Calculated properties

HSE06 predicts that AgPt3Cu2Al2 (Fmmm) has a formation energy from the elements of -0.65 eV atom⁻¹.